* C20H14F4I2N4O2 (space group P-1, No. 2): r2SCAN+rVV10 m_e* 3.30 m_0
* Tl2CuCrBr6 (space group Fm-3m, No. 225): r2SCAN+U+rVV10 m_e* 0.89 m_0
* C28H18N4O4S4 (space group P-1, No. 2): r2SCAN+rVV10 m_e* 3.10 m_0
* Ti2CoRhAs2 (space group Pm, No. 6): r2SCAN meta-GGA m_e* 3.30 m_0
* C32H24N2O2 (space group P-1): r2SCAN+rVV10 m_e* 5.30 m_0
* Mo4O4(PO4)5 (space group Cc, No. 9): r2SCAN+U m_e* 22.00 m_0
* BaMn2O3 (space group Immm): r2SCAN+U m_e* 0.46 m_0
* RuAs3O9 (space group P-1, No. 2): r2SCAN meta-GGA m_e* 18.00 m_0
* Y2UPu3N6 (space group C2/m): r2SCAN meta-GGA m_e* 3.20 m_0
* RbLa9Ir4O24 (space group I4/m, No. 87): r2SCAN meta-GGA m_e* 2.00 m_0
* molybdenum trioxide (space group Cmcm, No. 63): r2SCAN+rVV10 m_e* 0.28 m_0
* Cs2CdPH (space group P21/m, No. 11): r2SCAN+rVV10 m_e* 0.63 m_0
* VSb3(PO4)4 (space group Pm, No. 6): r2SCAN+U m_e* 19.00 m_0
* PbY2O4 (space group Fd-3m): r2SCAN meta-GGA m_e* 1.20 m_0
* BaMg2(PO4)2 (space group R-3): r2SCAN meta-GGA m_e* 0.45 m_0
* NaDyIn2Cl6 (space group R3, No. 146): r2SCAN+rVV10 m_e* 0.82 m_0
* BiTaW2O10 (space group Amm2, No. 38): r2SCAN meta-GGA m_e* 0.54 m_0
* Rb2NaIn3Br6 (space group C2/m, No. 12): r2SCAN+rVV10 m_e* 0.47 m_0
* BaCa6O(AsO4)4 (space group R-3m, No. 166): r2SCAN meta-GGA m_e* 0.50 m_0
* K2LaUTe4 (space group P2/m, No. 10): r2SCAN+rVV10 m_e* 0.52 m_0
* Ba2TaMoN5 (space group Cmc21, No. 36): r2SCAN meta-GGA m_e* 1.40 m_0
* trigonal weberite Na2MnCrF7: r2SCAN+U m_e* 20.00 m_0
* FrRbSO4 (space group P3m1, No. 156): r2SCAN meta-GGA m_e* 0.43 m_0
* Ra3VO5 (space group I4/mcm, No. 140): r2SCAN+U m_e* 6.10 m_0